Simulation summary

We ran LAK with a full core hole on r2SCAN geometries on the O atom (of those within 4 Å) whose 1s level changes most at an O vacancy (charge +2) in amorphous InGaZnO4 of low density (4.75 g/cm³) (remark: such values missed their lab check; a learned potential made the glass; some sites include a lasting rearrangement of the glass) and found that its change in centroid energy of an atom's O K-edge absorption on introducing the defect, average of 15 sites is -0.10 eV, its shift in the centre of gravity of the O K-edge absorption with respect to the same atom in the absence of the defect, minimum across 15 sites is -0.38 eV, its shift of the intensity-weighted mean energy of the oxygen K-edge absorption from the same atom's defect-free value, maximum over 15 sites is 0.24 eV and its 1σ scatter of the O K-edge XAS center-of-gravity shift over 15 sites is 0.18 eV.